DFT results

chalcopyrite copper aluminum ditelluride, temperature: 900, carriers: electrons, doping: 19 / r2SCAN / rate at which polar phonons scatter electrons in the pure crystal at 900 K 69.1 per ps / electrons' deformation potential 5.4 eV / electronic permittivity, as AMSET was given it 8.6 / static permittivity, as AMSET was given it 10.1 / polar phonon's effective energy 35 meV / longitudinal modulus, as AMSET was given it 92 GPa